formula & symmetry & case & theory & remark & result \\
\hline
tetragonal Al₄Co₅ & I4/mmm & - & HSE06 & - & atomic volume 12.5 A^3/atom \\
rhombohedral FeCoPt₅ & R3m & uniaxial [0001] strain of +1.5%, laterally clamped & r2SCAN & - & total magnetic moment per atom 0.96 Bohr magnetons per atom \\
monoclinic Ba₂BiSb₃Se₈ & Cm & - & r2SCAN+D3(BJ) & - & atomic volume 30.9 A^3/atom \\
tetragonal Ag₈Cd & I4/mmm & - & PBEsol & - & atomic volume 16.9 A^3/atom \\
Mg2CdZnO4 & P3m1 & - & evGW@r2SCAN & - & calculated lowest direct band-gap energy E_dir 2.923 eV \\
YAlCO & R-3m & -0.8% uniaxial strain along [11-20] & PBEsol & doubtful & average electron effective mass 0.37 m_e \\
orthorhombic MnFe & Cmmm & - & PBEsol & doubtful & mass per unit volume 8.830 g/cm^3; mean nearest-neighbour (NN) spacing 2.435 Å; a 3.468 Å; lattice constant b 10.38 Å; length of lattice vector c 3.473 Å; mean distance d_avg of the 12 nearest atoms from the Fe site 2.451 Å \\
orthorhombic Mn₅Co₆Ga & Cmmm & - & PBEsol & - & lowest zone-centre optic mode frequency (negative when imaginary) 129.6 cm-1 \\